Simulation summary

## O₄SnTi in I4₁md, #109
GGA-PBE results
mean atomic volume: 11.7 A^3/atom

## BiNa, (110) surface slab, about 12 Å thick ({100} on the underlying cubic axes), with Ag for the outermost Na
PW91 results
workfunction: 4.22 eV

## Au₄F₃N₃ in C2, #5, (100) facet, 9.0 Å film
GGA-PBE results
surface energy per unit area: 0.45 J m-2

## HfNb₃O₈ in Pmmm, #47
GGA-PBE results
remark: doubtful: it includes the strain energy of another functional's geometry
heat of formation: -2.71 eV atom⁻¹

## A15 niobium-germanium, substitutional Bi impurity at the Ge site, 1 in 8
rev-vdW-DF2 results
remark: doubtful: it includes the strain energy of another functional's geometry
energy of substitution: 1.62 eV

## MoN₂Ta in P3̄m1, #164
SevenNet-l3i5 (machine-learned potential) results
Hill shear modulus: 78.87 GPa
Young's modulus (Voigt–Reuss–Hill average): 213.0 GPa
elastic modulus C11: 380.0 GPa
elastic modulus C12: 230.6 GPa
elastic modulus C13: 111.5 GPa
elastic modulus C33: 469.9 GPa

## AlGa₃N₄ in P4̄3m, #215
GGA-PBEsol results
density: 5.441 g/cm3
mean nearest-neighbor separation: 1.915 Å
unit-cell edge length a: 4.468 Å
average distance from Ga to its 4 nearest neighbors: 1.948 Å
average distance from Al to its 4 nearest neighbors: 1.896 Å

## wurtzite germanium carbide in P6₃mc, #186, (101̄0) facet, 11.3 Å film, hydrogen-capped
HSE06@PBE results
calculated E_gap: 3.47 eV